Calculated properties

Crystal, System, Method, Remark, Alloy formation energy referenced to the corresponding GeSe and SnSe sheets [meV/atom]
ordered Sn0.75Ge0.25Se, 2D sheet, revTPSS, doubtful: it includes the strain energy of another functional's geometry, 5.996